DFT results

Calculations on LaNiO6I (P312) with BLYP yield a largest spin moment on one atom of 1.559 μB.
With GLLB-SC, we obtain for HgTl2PbBr4 (C2/m) (-1% biaxial strain in the (100) plane) a calculated smallest direct gap of 3.699 eV.
With HSE06 hybrid DFT, we obtain for TlAlF6 (R-3) a calculated smallest direct gap of 5.623 eV, a hole mass (harmonic mean over directions) of 3.292 m_e, a shear modulus (Hill average) of 28.23 GPa, a Young's modulus (Hill average) of 61.61 GPa, an elastic constant C11 of 55.41 GPa and an elastic constant C12 of -14.24 GPa.
With r2SCAN+rVV10, we obtain for ordered Zr0.5Ti0.5O2 (P-421m) (uniaxially strained by +1% along [001]) a volume of 12 Å³ per atom.